Crystal; System; Functional; Remark; Initial-state O 1s core-level shift (CLS) from the mean O binding energy in the defect-free film [eV]; Defect-induced initial-state shift in the O 1s binding energy of the same atom [eV]
a-InGaZnO₄ (cooling rate 3 K/ps); "O atom (bonded to 1 In and 2 Zn; 3.01 Å from the defect) at an O vacancy (charge 0; the missing O was bonded to 1 Ga and 2 Zn; nearest metals Zn at 1.5 Å, Ga at 1.7 Å, Zn at 1.9 Å, Zn at 3.2 Å and Zn at 3.5 Å)"; DFT (r2SCAN); "not checked against measurements; a learned potential made the glass; with the core hole its sign may differ"; 0.11; 0.27